1. Sc3Ni2CuGa3 [P-62m], no spin: r2SCAN shear modulus 58 GPa, Young's modulus 150 GPa